Relaxed structures from a DFT study of the recoil ejection of AlF2 from the surface of a rearranged form of amorphous Al2O3 with OH, then modified (added HF: 5.4 per nm²)

They can include metastable forms, forms that only their symmetry keeps from distorting, and reference structures, such as a clean host or a free molecule. Many lattices were held, and may come from another functional. Learned potentials proposed many of the starting structures, and made any amorphous part.

A slab (36 Al, 6 F, 20 H and 61 O atoms), relaxed in r2SCAN with the first 52 atoms held:
123
Lattice="10.3634 0 0 -0.0736 10.699 0 0 0 26.1" pbc="T T F"
H 0.559 4.656 2
H 9.607 0.713 2.199
H 5.632 10.403 2.731
O 0.467 5.129 2.828
O 9.748 10.666 2.761
H 9.216 6.821 3.071
O 5.081 10.394 3.52
H 5.85 3.325 3.611
H 1.074 0.032 3.696
O 8.667 6.339 3.703
O 9.895 2.857 3.856
O 7.309 9.059 3.923
O 7.394 1.112 4.008
O 5.21 2.731 4.013
O 2.407 3.369 4.13
Al 9.449 4.684 4.081
Al 1.776 5.05 4.104
O 2.843 6.349 4.106
Al 8.641 10.293 4.097
O 1.708 0.529 4.281
Al 1.059 2.227 4.485
Al 5.694 1.061 4.626
O 7.882 4.029 4.639
O 9.609 8.793 4.656
Al 5.698 9.097 4.78
Al 8.473 2.212 4.85
Al 8.071 7.672 4.858
O 3.776 9.044 5.201
Al 3.864 3.176 5.336
O 0.419 4.942 5.326
O 9.387 0.712 5.424
Al 3.141 7.388 5.432
O 4.031 1.361 5.509
O 6.329 7.542 5.528
Al 2.936 10.63 5.5
O 5.972 10.427 5.972
Al 6.879 4.149 6.114
O 0.801 2.328 6.245
O 5.134 4.168 6.174
Al 10.305 8.272 6.16
O 1.593 7.613 6.329
O 9.011 7.104 6.36
O 7.605 2.534 6.503
O 2.728 4.054 6.619
Al 0.226 0.58 6.739
O 4.096 6.629 6.674
Al 0.954 4.024 6.782
O 1.936 10.629 6.955
O 7.274 5.504 7.122
Al 5.875 6.843 7.183
O 9.971 9.604 7.252
Al 4.009 4.947 7.604
Al 8.97 6.018 7.742
Al 5.926 10.084 7.686
Al 8.055 1.767 8.023
O 10.031 4.495 7.986
Al 1.825 7.19 8.029
O 7.563 0.073 8.213
O 6.275 8.376 8.167
O 9.762 1.212 8.276
O 0.124 7.142 8.469
O 2.454 5.608 8.569
O 5.209 5.923 8.648
Al 2.577 10.356 8.643
O 4.455 10.547 8.611
Al 9.153 10.039 8.736
O 4.491 3.497 8.755
O 2.553 8.502 8.921
O 2.118 1.456 9.09
O 7.439 2.645 9.429
Al 3.36 2.505 9.629
O 8.577 5.962 9.551
O 0.476 10.225 9.57
Al 6.899 8.481 9.849
O 8.669 8.647 9.761
Al 0.484 1.333 9.888
Al 9.712 4.509 9.885
Al 5.811 3.085 9.982
Al 9.911 7.248 10.169
O 10.108 2.862 10.296
Al 2.21 5.36 10.287
Al 5.094 6.067 10.35
H 0.639 9.588 10.298
O 4.708 1.736 10.493
F 4.643 8.688 10.474
O 6.487 10.094 10.544
O 0.541 5.62 10.619
O 2.888 10.232 10.63
Al 4.74 10.631 10.556
H 7.265 10.698 10.576
O 2.624 3.708 10.74
Al 2.892 8.311 10.715
O 8.843 0.693 10.769
O 6.481 7.073 10.804
O 3.421 6.509 10.915
Al 8.51 2.493 11.15
O 5.759 4.541 11.052
O 1.023 8.186 11.065
H 2.352 0.102 11.162
Al 7.733 5.904 11.287
O 8.442 4.291 11.366
H 9.101 0.186 11.553
F 1.147 1.055 11.571
H 2.45 3.412 11.709
O 6.793 2.378 11.936
O 9.053 7.037 11.86
H 0.822 8.239 12.009
H 6.363 1.579 12.278
F 4.714 10.574 12.368
H 9.603 6.563 12.497
O 3.201 8.591 12.642
H 3.831 9.385 12.719
Al 6.389 3.98 12.808
O 9.254 2.204 12.941
F 6.915 5.69 12.935
H 2.311 1.992 13.014
H 10.192 2.437 13.015
O 2.378 2.95 13.145
H 3.624 7.832 13.067
H 3.293 3.153 13.449
F 4.863 3.776 13.536
H 8.702 2.753 13.572
F 7.476 3.555 14.101
